- V_N–F complex near the pseudomorphic Al0.25Ga0.75N/GaN(0001) interface, 1.6 Å into the Al0.25Ga0.75N from interface 2, the N face, (000-1), of GaN against Al0.25Ga0.75N: HSE06 (remark: one site in one model; this method missed its lab check) isotropic HFCC (69Ga) of the atom with the largest spin population, charge state +1 1215.9 MHz
- Ga vacancy near the GaN(1-100)/SiO2 interface, d_int = 0.6 Å in GaN (interface #2), 1NN shell: 3 N, 1 O: HSE06 (remark: one site in one model; the carrier is trapped on other atoms nearby; this method missed its lab check) isotropic HFCC (69Ga) of the atom with the largest spin population, charge state +2 477.6 MHz
- Al2O3/GaN(0001) with Ga_Al near the interface, 4.8 Å into amorphous Al2O3 from interface 1 (Ga face, (0001), of GaN), site bonded to 4 O: HSE06 (remark: one site in one model; this method missed its lab check) isotropic HFCC (69Ga) of the atom with the largest spin population, charge state -1 5187.3 MHz
- As-vacancy defect near the interface between HfO2 and GaAs(110), distance into GaAs from interface 1 of 5.0 Å, interface 1 being the upper (110) face of GaAs against HfO2, neighbours 4 Ga: HSE06 (remark: one site in one model; this method missed its lab check) isotropic HFCC (69Ga) of the atom with the largest spin population, charge state +2 896.3 MHz